First-principles data

ZnWO4(001) surface in P21/c, thickness t = 7.7 Å
functional: HISS
calculated E_g^dir: 4.377 eV

Y3AsS2(11-20) surface in P-3m1, thickness t = 7.9 Å
functional: r2SCAN
density of states N(E) averaged over approximately E_F ± 0.2 eV: 0.517 states/eV per atom

ZnIn2S4, ultrathin sheet
functional: HSE12s
remark: doubtful
ionization potential (IP): 4.31 eV

Pb4SeTe3 in P-1
functional: mBJ
remark: doubtful
directional harmonic mean hole mass ⟨1/m_h*⟩⁻¹: 0.148 m₀

Al6PAsSb4 in P1, Sn substituting for Al (site 6 of 6), 1 in 24
functional: SOGGA11
remark: doubtful
substitution energy: 1.42 eV

Rh4Co in I4/m, neutral Co vacancy (VCo), 30-atom supercell
functional: r2SCAN
density of states N(E) averaged over approximately E_F ± 0.4 eV: 1.238 states/eV per atom
spin polarization near the Fermi level: -4.76 %
total magnetic moment per cell: 17.27 μ_B
maximum atom-resolved spin moment: 2.241 μ_B

BaAg3Te3 in R-3, Te-site Se (SeTe), 1 in every 12 substituted
functional: HISS
density of states N(E) averaged over approximately E_F ± 0.4 eV: 0.506 states/eV per atom

CdZn5S5Se in Cm, neutral S vacancy (site 2 of 5), 36-atom cell
functional: DD-PBE0
calculated widest gap in the density of states around E_F: 2.589 eV
calculated HOMO-LUMO gap: 2.589 eV

Pt2Cu3Al4 in P2/m, Cu-site Pd (PdCu) (next to 5 Al, 2 Cu and 3 Pt), 1 in every 12 substituted
functional: MS-PBEl
density of states N(E) averaged over approximately E_F ± 0.4 eV: 0.338 states/eV per atom

ZrTaSe2Te2 in P-3m1, Ta-site Nb (NbTa), with 25% niobium
functional: LDA
density of states N(E) averaged over approximately E_F ± 0.4 eV: 0.415 states/eV per atom

SrRu2GeAs in I4mm, Ru-site Fe (FeRu), 1 in every 10 substituted
functional: r2SCAN+rVV10
substitution energy: 1.18 eV

In5GaP6(100) surface in C2, thickness t = 12.3 Å
functional: HSE06
specific surface energy: 0.69 J/m²

CuGeSiP3 in Cm
functional: PBEsol
density of states N(E) averaged over approximately E_F ± 0.2 eV: 0.080 states/eV per atom

SnSi5 in P3m1, Si-site Ge (GeSi) (site 5 of 10), 1 in every 30 substituted
functional: HSE06
density of states N(E) averaged over approximately E_F ± 0.4 eV: 0.051 states/eV per atom

In3Al2N5 in R-3m, neutral In vacancy (VIn) (site 1 of 2), 40-atom supercell
functional: PBEsol
total magnetic moment per cell: 1.028 μ_B
maximum atom-resolved spin moment: 0.102 μ_B

CuInGeO4 in Cc, Ge-site Sn (SnGe), 1 in every 4 substituted
functional: HSE06
remark: doubtful: it includes the strain energy of another functional's geometry
substitution energy: 1.39 eV